At the HSE12 level, Cu3O (space group P-31m, #162) shows an average volume per atom of 11.0 Å3/atom. At the PBEsol level, CsLiI2 (space group P4/nmm, #129) (uniaxial strain ∥ [001]: +1.5%) shows an average volume per atom of 40.3 Å3/atom. At the PET-OMat-S (machine-learned potential) level, antiperovskite Ti3AlC shows an average volume per atom of 14.6 Å3/atom. At the HSE06 level, Sn2PbSi (space group C2) shows an average volume per atom of 32.1 Å3/atom. According to PBEsol, Zn4SSe2Te (space group I-42m) has an average volume per atom of 22.8 Å3/atom. At the optB88-vdW level, LaBiAl2O6 (space group Imm2, #44) shows an average volume per atom of 11.2 Å3/atom. According to HSE06, Ba4Pd4Te3Se (space group Imm2) (+1% biaxial strain in the (010) plane) has an average volume per atom of 28.7 Å3/atom. According to PBEsol, LaIrSb2 (space group P4/nmm) has an average volume per atom of 24.1 Å3/atom. According to rVV10, Hf2VS2Se3Te (space group Cm) has an average volume per atom of 24.1 Å3/atom. At the PBEsol level, MnSn4 (space group Im-3m, #229) shows an average volume per atom of 24.5 Å3/atom. According to rVV10, Mo2Si (space group I4/mmm, #139) has an average volume per atom of 14.9 Å3/atom. According to r²SCAN+SOC, Ir5Ni (space group P4/mmm, #123) has an average volume per atom of 13.6 Å3/atom.